alpha-GeTe in R3m, C at an interstitial site (C_{i}) by r²SCAN+rVV10 → Bader charge of the C atom (defect charge -2) -1.41 e
wurtzite CdSe, C atom occupying a Se lattice site (CSe) by r²SCAN+rVV10 (remark: this charge state isn't settled) → Bader charge of the C atom (defect charge +2) -0.67 e